First-principles data

Calculations on WZrTiSe6 (space group Cm) with rev-vdW-DF2 yield a volume of 21.9 A^3/atom. With optPBE-vdW, we obtain for tetragonal CaPdCl4 (calcium palladium chloride) (space group I4/mcm) a calculated energy band gap of 0.65 eV.